Computed values

a free-standing (001) film of 6 cation layers cut from antipolar orthorhombic (Pbca) Hf0.5Zr0.5O2, indexed on a 10.0 × 5.2 × 5.1 Å cell, Hf and Zr in alternate planes, at +3% biaxial strain, bare / PBEsol on r2SCAN+rVV10 geometries (remark: not checked against measurements; it may have no barrier to the lower form; only metastable) / surface energy (mean of both faces, relative to the equally strained crystal): 1.53 J/m² / energy relative to the bulk monoclinic (P21/c) phase without strain: 575.9 meV per cation / magnitude of the difference between its faces' vacuum levels: 0.14 eV